compound	symmetry	system	functional	result
cubic double perovskite CrO6Sr2Ta	-	double counting: following, kelvin: 600	PBEsol+DMFT at 600 K	share of the density of states projected onto magnetic ions at the poorer gap edge in dynamical mean-field theory (0 if there is no gap or a wide band sets it) 66 %; DMFT average long-lived local moment per Cr atom 2.9 μ_B
HNi4	Pm-3m, no. 221	double counting: fixed, kelvin: 600	PBEsol+DMFT at 600 K with a fixed double counting	share of the density of states projected onto magnetic ions at the poorer gap edge in dynamical mean-field theory (0 if there is no gap or a wide band sets it) 0.0 %